First-principles data

Q: What does DFT-r2SCAN give for Y3NiSn3Ge2 in P-62m, #189?
A: The Y 4d orbital occupancy per atom is 2.1, the occupied Y 4d band centre relative to E_F is -2.70 eV, the Ni 3d orbital occupancy per atom is 9.0, the occupied Ni 3d band centre relative to E_F is -2.01 eV, the Sn 5s orbital occupancy per atom is 1.4 and the occupied Sn 5s band centre relative to E_F is -7.75 eV.

Task: estimate the DFT-r2SCAN result for Y3Mg4S8 in C2/m, #12.
Answer: ⟨V_Bader⟩(Y) 14.3 Å3, ⟨V_Bader⟩(Mg) 5.9 Å3 and ⟨V_Bader⟩(S) 30.7 Å3

Task: estimate the DFT-r2SCAN result for Ca2AuIn7 in P-4m2.
Answer: avg. Bader charge (Ca) 1.43 e, avg. Bader charge (Au) -1.09 e and avg. Bader charge (In) -0.25 e

Q: What does DFT-r2SCAN give for Mg3Pt4Sn in I4/mmm, #139?
A: The abs. cross section per particle volume (small sphere in water, 400–700 nm) is 18 μm²/μm³ and the abs. cross section per particle volume (small sphere in water, 700–1350 nm) is 5.2 μm²/μm³.